Calculated properties

At the r²SCANh level, Ga16Al16BiAs31 (Fmm2) shows a calculated band-gap energy (incl. SOC) of 1.68 eV, a theoretical density of 4.61 g cm⁻³ and an energy above the convex hull of competing phases of 14 meV atom⁻¹.
At the HSEsol level, SrMg7Hg8Cd16Se32 (P-42m) shows a calculated band-gap energy (incl. SOC) of 1.39 eV, a theoretical density of 5.74 g cm⁻³ and an energy above the convex hull of competing phases of 28 meV atom⁻¹.
According to r²SCANh, Hf7Zr(CN2)16 (C2) has a calculated band-gap energy (incl. SOC) of 3.73 eV, a theoretical density of 3.64 g cm⁻³ and an energy above the convex hull of competing phases of 33 meV atom⁻¹.
At the HSEsol level, Tl24PbMg3Cl32 (Pm-3m) shows a calculated band-gap energy (incl. SOC) of 2.97 eV, a theoretical density of 5.26 g cm⁻³ and an energy above the convex hull of competing phases of 15 meV atom⁻¹.
At the r²SCANh level, Bi8ScIn7O24 (P1) shows a calculated band-gap energy (incl. SOC) of 3.74 eV, a theoretical density of 8.63 g cm⁻³ and an energy above the convex hull of competing phases of 35 meV atom⁻¹.
At the r²SCANh level, CaZn7Ga16Ge8N32 (I-42m) shows a calculated band-gap energy (incl. SOC) of 2.89 eV, a theoretical density of 6.01 g cm⁻³ and an energy above the convex hull of competing phases of 28 meV atom⁻¹.
According to HSEsol, Mg8Cd23SiSe32 (P-42m) has a calculated band-gap energy (incl. SOC) of 0.79 eV, a theoretical density of 5.05 g cm⁻³ and an energy above the convex hull of competing phases of 43 meV atom⁻¹.
At the r²SCANh level, SrCa7Nb16O32 (Cm) shows a calculated band-gap energy (incl. SOC) of 2.04 eV, a theoretical density of 5.58 g cm⁻³ and an energy above the convex hull of competing phases of 3 meV atom⁻¹.